Calculated properties

According to DFT (r2SCAN), Ga₂Ca₄As₂S₃ (R3̄m) has an enthalpy of formation of -1.69 eV per atom.

At the r2SCAN+rVV10 level, CaSiP₂ (Fdd2) shows an enthalpy of formation of -0.81 eV per atom.

At the DFT (r2SCAN) level, RbGaH4 (I41/amd) shows an enthalpy of formation of -0.26 eV per atom.

At the DFT (r2SCAN) level, MoNbAgO₆ (P1̄) shows an enthalpy of formation of -2.07 eV per atom.

According to DFT (r2SCAN), ordered Ga₂Ge₀.₅Si₀.₅S (I4̄) has an enthalpy of formation of -0.36 eV per atom.

At the DFT (r2SCAN) level, LiZnP (P4/nmm) shows an enthalpy of formation of -0.60 eV per atom.

At the DFT (r2SCAN) level, W₃La₂O₁₂ (Pbcn) shows an enthalpy of formation of -2.82 eV per atom. In experiments on W3La2O12 (C2/c), the formation enthalpy is -4540 kJ/mol.

At the r2SCAN+rVV10 level, CuSeCl₇ (P1) shows an enthalpy of formation of -0.52 eV per atom.

According to r2SCAN+D4, ZrZnN₂ (P3̄m1) has an enthalpy of formation of -1.15 eV per atom.

According to r2SCAN+rVV10, Pb₃Sb₂Te₆ (R3̄m) has an enthalpy of formation of -0.31 eV per atom.

According to DFT (r2SCAN), Ti₃MgN₄ (Pm3̄m) has an enthalpy of formation of -1.76 eV per atom.

According to DFT (r2SCAN), rocksalt ZrS (Fm3̄m) has an enthalpy of formation of -1.57 eV per atom.

At the HSE06+D3 level, Zn2P2S6 (C2/m) shows an enthalpy of formation of -0.53 eV per atom.

According to r2SCAN+rVV10, GeBrF (P2₁/c) has an enthalpy of formation of -1.37 eV per atom.

According to HSE06+D3, Ga₂B₃N₃Te₂ (P3) has an enthalpy of formation of -0.86 eV per atom.

According to DFT (r2SCAN), InDy₃N (Pm3̄m) has an enthalpy of formation of -1.19 eV per atom.